DFT results

monoclinic hafnia, niobium incorporated on the hafnium sublattice complexed with silicon incorporated on the hafnium sublattice, charge -1, spin 1, about C1 symmetry, nucleus: Hf with 7 O at 2.04 to 2.26 Å, 3.57 Å from the atom with the most spin by r2SCAN on HSE06 geometries => atomic spin population (Voronoi partitioning) 0.005 electrons